We ran r2SCAN on cubic TmHg [Pm-3m] and found that its nearest neighbours (Tm–Hg) is 3.15 Å. We ran r2SCAN on orthorhombic CeNiSn3 [Cmmm] and found that its formation energy is -0.53 eV per atom. We ran r2SCAN on ScMgZn17 [R3m] and found that its theoretical band gap is 0.00 eV. When orthorhombic Ba3In4Bi4 [Immm] is calculated with r²SCAN+rVV10, the states at Fermi level with spin-orbit coupling is 0.26 per eV per atom. When rhombohedral CaLaPTe [R3m] is calculated with r2SCAN, the r2SCAN gap without the coupling is 1.12 eV. When orthorhombic Pd5Au6In [Cmmm] is calculated with r2SCAN, the electrons per atom (filled shells, Pd 4d) is 9.4, the band centre from the Fermi level (filled shells, Pd 4d) is -2.22 eV, the electrons per atom (filled shells, Au 5d) is 9.7, the band centre from the Fermi level (filled shells, Au 5d) is -4.26 eV, the electrons per atom (filled shells, In 5s) is 1.2 and the band centre from the Fermi level (filled shells, In 5s) is -6.57 eV. We ran r2SCAN on tetragonal RbTl(SH)2 [I4/m] and found that its distance to the next valence band is 0.05 eV. We ran r²SCAN+rVV10 on tetragonal RbAmTe4 [P4/nbm] and found that its plasma frequency is 1.55 eV, its rms Fermi velocity is 2.56 ×10⁵ m/s, its resistivity times mean free path is 69.6 ×10⁻¹⁶ Ω m², its lowest plasma frequency is 0.14 eV, its highest plasma frequency is 1.89 eV and its resistivity times mean free path along best axis is 47.2 ×10⁻¹⁶ Ω m². When rhombohedral CaCr2HfO6 [R3] is calculated with HSE06, the theoretical band gap is 4.59 eV. We ran r2SCAN on tetragonal magnesium sulphate [I-4] and found that its mean electron effective mass is 0.60 electron masses. We ran r2SCAN on La2Co2Ga [Immm] and found that its bulk modulus is 57 GPa. We ran r²SCAN+rVV10 shifted to the HSE06 gap on trigonal BSeF [P3m1] and found that its refractive index at 589 nm (across c) is 2.36 and its refractive index at 589 nm (along c) is 1.81. When rhombohedral Ca3Cu7Ga2 [R-3m] is calculated with r2SCAN, the formation energy is -0.19 eV per atom. We ran r2SCAN on Mg2GaSn2 [Cmc21] and found that its states at the Fermi level per eV per atom of its element (Ga 4s) is 0.13, its states at the Fermi level per eV per atom of its element (Ga 4p) is 0.26, its states at the Fermi level per eV per atom of its element (Sn 5s) is 0.048 and its states at the Fermi level per eV per atom of its element (Sn 5p) is 0.41. We ran r²SCAN+U on monoclinic BaNp2F8 [C2/m] and found that its sizes of spin moments (with spin-orbit coupling, Np) is 3.37 μB. When Pt2HfGa [P63/mmc] is calculated with r2SCAN, the elastic constant (C11) is 313 GPa, the elastic constant (C12) is 168 GPa, the elastic constant (C13) is 129 GPa, the elastic constant (C33) is 332 GPa and the elastic constant (C44) is 62.5 GPa. When triclinic C3H7O2N [P-1] is calculated with r²SCAN+rVV10 shifted to the HSE06 gap, the refractive index at 589 nm (at 15° from c) is 1.45, the refractive index at 589 nm (at 26° from b) is 1.57 and the refractive index at 589 nm (at 21° from a) is 1.60. We ran r2SCAN on monoclinic silver plumbite [C2/c] and found that its distance to the next valence band is 0.13 eV. We ran r²SCAN+rVV10 on monoclinic Y6CuTe5 [C2/m] and found that its interband ε2 (0.5 eV) is 23, its interband ε2 (0.75 eV) is 21, its interband ε2 (1 eV) is 19, its interband ε2 (1.25 eV) is 13, its interband ε2 (1.5 eV) is 8.4 and its interband ε2 (2 eV) is 5.6. When Y3Co4B4N3 [I4/mmm] is calculated with r2SCAN, the electrons per atom (filled shells, N 2p) is 4.1 and the band centre from the Fermi level (filled shells, N 2p) is -4.79 eV. We ran r2SCAN on monoclinic Sr2Sc2O5 [C2/m] and found that its bulk over shear modulus is 1.91, its longitudinal sound speed is 5.87 km/s, its transverse sound speed is 3.26 km/s, its mean sound speed is 3.63 km/s, its Debye temperature is 441 K and its minimum lattice thermal conductivity is 1.1 W/(m K). When Sc2AsSe [Pmmn] is calculated with r2SCAN, the mean Bader charge (Sc) is 1.64 e, the mean Bader charge (As) is -1.83 e and the mean Bader charge (Se) is -1.46 e. We ran r2SCAN on TiVIn2 [P4/mmm] and found that its shear modulus is 51.2 GPa, its Young's modulus is 130 GPa, its Poisson ratio is 0.27, its density is 7.24 g/cm³, its hydrostatic bulk modulus is 91.9 GPa and its universal anisotropy index is 1.8. When orthorhombic Na3BaSr2BiSb2 [Amm2] is calculated with r²SCAN+rVV10, the quadrupole coupling size (Sr) is 36.8 MHz, the highest NQR line (Sr) is 6.14 MHz, the field gradient Vzz (Bi) is -15.3 ×10²¹ V/m², the field gradient's asymmetry (Bi) is 0.25, the quadrupole coupling size (Bi) is 156 MHz and the highest NQR line (Bi) is 25.9 MHz.